{"compound": "gas-phase dissociative ionization e⁻ + Hf(vinyl)Cl3 → HfCl3 + C2H3⁺ + 2 e⁻", "method": "r²SCAN-D4//ωB97X-D3(BJ)", "remark": "not checked against measurements", "0 K thermochemical threshold energy [eV]": 12.29}
{"compound": "gas-phase dissociative ionization e⁻ + RhCp(PMe3) → Rh(PMe3)⁺ + Cp + 2 e⁻", "method": "ωB97M-V//ωB97X-D3(BJ)", "remark": "not checked against measurements; a ground state's spin is unsure", "0 K thermochemical threshold energy [eV]": 8.99}